Simulation summary

GFN1-xTB (tight binding) predicts that cubic aluminum monophosphide has a VRH Poisson's ratio of 0.266, a longitudinal sound velocity vl (polycrystalline) of 7.168 km/s, an aggregate shear-wave velocity VS of 4.049 km/s and a ΘD (elastic) of 482.1 K. In experiments on AlP (F-43m), the Debye temperature is 687 K (300 K).
revPBE gives a (0001) film of Mg3Sn (about 10 Å thick) a work function of 3.6 eV.
PBE predicts that Rb2PdC2 (P-3m1) (remark: doubtful: it includes the strain energy of another functional's geometry) has a formation energy per atom of 0.0 eV per atom.
PBEsol predicts that a neutral Ti vacancy defect in a sheet of TiSTe (biaxial strain ε∥ = +3%, cell size 36 atoms) (remark: doubtful) has an E_vac − E_CBM of 5.2 eV.